Q: What does r2SCAN give for the (011) facet of CsAsSe2 (space group P21/c)?
A: The γ_surf is 0.18 J m⁻².

Task: estimate the r2SCAN+U+rVV10 result for the (0001) facet of AgRhO2 (space group P63/mmc) (remark: may be polar).
Answer: γ_surf 1.37 J m⁻²

Task: estimate the r2SCAN+rVV10 result for the (331) facet of Mg3Hg12RuS16 (space group Fmm2) (remark: perhaps lowered by a distortion).
Answer: γ_surf 0.50 J m⁻²

Task: estimate the r2SCAN result for the (111) facet of Hf2NbSi2 (space group P4/mbm).
Answer: γ_surf 2.39 J m⁻²

Task: estimate the r2SCAN result for the (110) facet of Sc6Ga2N (space group Fm-3m).
Answer: γ_surf 1.37 J m⁻²

Task: estimate the r2SCAN result for the (10-13) facet of SnB2O3F2 (space group P31m).
Answer: γ_surf 0.57 J m⁻²

Task: estimate the r2SCAN result for the (001) facet of Hf15VO32 (space group P1).
Answer: γ_surf 1.67 J m⁻²

Q: What does r2SCAN+rVV10 give for the (11-1) facet of BiInO4 (space group P2/c)?
A: The γ_surf is 1.35 J m⁻².